{"formula": "MgSc₂Te₄ (magnesium scandium telluride)", "sg": "#164", "xc": "r2SCAN+rVV10", "ρ [g cm⁻³]": 5.13, "cohesive energy [eV per atom]": 4.18}
{"formula": "Ti33N40", "sg": "P4/m", "xc": "OFR2", "ρ [g cm⁻³]": 4.88, "electronic DOS g(E_F) [per eV per atom]": 0.28}
{"formula": "LaScO₃ (lanthanum scandium oxide)", "sg": "#167", "xc": "r2SCAN+U", "net magnetic moment μ [μB per atom]": 0.00}
{"formula": "Pt3AgSn6", "sg": "I4/mmm", "xc": "DFT (r2SCAN)", "formation energy from the elements [eV per atom]": -0.28}
{"formula": "NaPb₁₄GdTe₂₄ (sodium lead gadolinium telluride)", "sg": "#1", "xc": "r2SCANh", "formation energy from the elements [eV per atom]": -0.44}
{"formula": "Mg₁₂Be₁₂Al₃Si₂₂P₄₇", "sg": "#1", "xc": "LAK", "mean atomic volume [Å³/atom]": 19.1}
{"formula": "CaMgSe₂ (calcium magnesium selenide)", "sg": "#166", "xc": "DD-RSH-CAM with spin-orbit coupling", "theoretical DD-RSH-CAM E_g(min. direct) − E_g(fundamental) [eV]": 0.33}
{"formula": "Na₂LaInPb₄ intermetallic", "sg": "#139", "case": "(101)-oriented surface", "xc": "r2SCAN+rVV10", "γ_surf [J m-2]": 0.64}
{"formula": "Hf₅O₂N₅(313̄) surface", "sg": "#12", "xc": "DFT (r2SCAN)", "γ_surf [J m-2]": 1.82}
{"formula": "KTl₅In₆Se₁₂ (potassium thallium indium selenide)", "sg": "#125", "xc": "r2SCAN+rVV10", "theoretical energy band gap [eV]": 1.09}
{"formula": "Sr₃Ir₂O₉ (strontium iridium oxide)", "sg": "#148", "xc": "DFT (r2SCAN)", "ρ [g cm⁻³]": 7.18, "cohesive energy [eV per atom]": 5.09}
{"formula": "CuNi2Se6", "sg": "Pbca", "xc": "DFT (r2SCAN)", "largest local moment [μ_B]": 1.16, "μ_0M [T]": 0.00, "magnitude of the spin polarization at the Fermi level [%]": 0.00, "energy gain of the FM state over the most stable alternative spin configuration [meV per magnetic atom]": -57}
{"formula": "K₄W₃Mo₃O₂₀ (potassium tungsten molybdenum oxide)", "sg": "#11", "xc": "r2SCAN+U+rVV10", "bulk modulus K [GPa]": 34}
{"formula": "ZnAlMoO4", "sg": "P-4m2", "case": "(101) surface", "xc": "DFT (r2SCAN)", "remark": "may be polar", "γ_surf [J m-2]": 2.11}
{"formula": "KAg₂VO₄ (potassium silver vanadium oxide)", "sg": "#140", "xc": "r2SCAN+rVV10", "conduction-band density of states effective mass [m_0]": 3.55, "valence-band DOS effective mass [m_0]": 6.29, "smallest splitting between the lowest and next conduction bands near the conduction band minimum [eV]": 0.77, "minimum directional electron effective mass [m_0]": 1.50, "heaviest principal electron mass [m_0]": 5.02, "splitting between the spin-up and spin-down conduction band minima [eV]": 0.00}
{"formula": "TaNb₂O₆ (tantalum niobium oxide)", "sg": "#136", "case": "(110)-oriented surface", "xc": "DFT (r2SCAN)", "work function [eV]": 4.15}
{"formula": "Ca2Y2HfSi3O13", "sg": "P-1", "xc": "r2SCAN+rVV10", "ρ [g cm⁻³]": 4.91, "cohesive energy [eV per atom]": 6.94}
{"formula": "Pb₄Zr₃TiO₁₂ (lead zirconium titanium oxide)", "sg": "#107", "xc": "hybrid DFT (HSE06)", "formation energy from the elements [eV per atom]": -2.48}
{"formula": "BeWO₄ (beryllium tungsten oxide)", "sg": "#216", "xc": "hybrid DFT (HSE06)", "mean atomic volume [Å³/atom]": 19.7}
{"formula": "BaCdHfTe4", "sg": "Ama2", "case": "start: r²SCAN", "xc": "GW (G0W0@r2SCAN)", "theoretical energy band gap [eV]": 3.12}
{"formula": "ordered Sn₀.₁Si₀.₉", "sg": "#13", "xc": "r2SCAN+rVV10", "net magnetic moment μ [μB per atom]": 0.00}
{"formula": "Ga₁₆As₁₅I(011̄1) surface", "sg": "#156", "xc": "DFT (r2SCAN)", "γ_surf [J m-2]": 0.63}
{"formula": "CuZn7Al7GeP8S8", "sg": "Cm", "xc": "hybrid DFT (HSE06)", "mean atomic volume [Å³/atom]": 20.1}
{"formula": "Mn3Fe2GeSi2", "sg": "Cmcm", "xc": "DFT (r2SCAN)", "mean atomic volume [Å³/atom]": 12.6}
{"formula": "Sr5Ir16O32", "sg": "Cm", "xc": "DFT (r2SCAN)", "ρ [g cm⁻³]": 8.74, "ΔE vs. competing phases [meV/atom]": 195, "cohesive energy [eV per atom]": 5.17, "electronic DOS g(E_F) [per eV per atom]": 0.25}
{"formula": "Be₂GaPN₄", "sg": "#121", "xc": "DFT (r2SCAN)", "net magnetic moment μ [μB per atom]": 0.00}
{"formula": "Cs₈Mg₃₂Sb₃As₂₁", "sg": "#99", "xc": "DFT (r2SCAN)", "mean atomic volume [Å³/atom]": 27.8}
{"formula": "NaGdCd₁₀O₈S₄", "sg": "#1", "xc": "DFT (r2SCAN)", "bulk modulus K [GPa]": 74}
{"formula": "LuWN₃ (lutetium tungsten nitride)", "sg": "#60", "xc": "DFT (r2SCAN)", "net magnetic moment μ [μB per atom]": 0.00}
{"formula": "Cd(OH)F", "sg": "#160", "xc": "r2SCAN+D4", "bulk modulus K [GPa]": 66}
{"formula": "ordered InSb₀.₅As₀.₅(010) surface", "sg": "#19", "xc": "r2SCAN+rVV10", "remark": "perhaps lowered by a distortion", "γ_surf [J m-2]": 0.45}
{"formula": "Ba₂Nb₇O₈F₂", "sg": "#139", "xc": "DFT (r2SCAN)", "weighted surface energy of the Wulff shape [J m-2]": 0.57, "Wulff area fraction of the main facet family [%]": 66, "flatness of the crystal's equilibrium form": 4.08, "elongation of the equilibrium crystal shape": 1, "Wulff shape sphericity Ψ": 0.65, "5 nm particle formation energy [eV per atom]": -2.474}